## clean InP(110) surface, surface In atom (bonded to 3 P, and to Cl of the adsorbate; 0.3 Å below the adsorbate-free surface's top heavy atom) beside the adsorbed product of the step TiCl4 → TiCl3* + Cl*, at a coverage of 0.68/nm²
PBEsol ΔSCF on r2SCAN+rVV10 geometries results
remark: its lab check passed, but had no case like this; the product may have lower forms
EB(In 3d5/2) − EB(substrate In 3d5/2): 0.06 eV

## amorphous HfO2 with 6.7 OH per nm², In atom (bonded to 3 Cl, and to 2 O of the surface) of intact adsorbed InCl3, coverage 0.84 per nm²
PBEsol ΔSCF on r2SCAN+rVV10 geometries results
remark: not checked against measurements; one small patch, and a learned potential made the glass
indium 3d5/2 core-electron binding energy shift (ΔCEBE) from In bonded to 3 Cl in gaseous InCl₃: -3.19 eV